First-principles data

Calculations on Mg2NiN2 in C2/m with optB88-vdW yield a calculated band gap of 0.00 eV.
With HSE06, we obtain for InSb in No. 11 a mean Fermi velocity of 10.41 10⁵ m/s.
Calculations on GeSi4C4Sn in No. 82 (under uniaxial strain of +0.75% in the [001] direction) with PBEsol (remark: without LO-TO splitting) yield a highest zone-center phonon frequency of 758 cm-1.
With HSE12, we obtain for PdAuIn2 in P-3m1 (+3% biaxial strain in the (0001) plane, other dimensions held) a calculated band gap of 0.00 eV.
Calculations on Cu2SnTe3 in No. 44 (at 4.5 gigapascals) with PBEsol yield a density of states within about 0.2 eV of the Fermi level of 0.116 states/eV per atom.
With rSCAN, we obtain for MgYAuAg in No. 216 (remark: doubtful: it includes the strain energy of another functional's geometry) a formation energy of -0.58 eV/atom.
Calculations on Ag2GeS2Te in No. 44 with r2SCAN yield a mean electron effective mass of 0.10 m_e.
With HSE06, we obtain for TiIrRhAl6 in P4mm (remark: doubtful: it includes the strain energy of another functional's geometry) a formation energy of -0.57 eV/atom.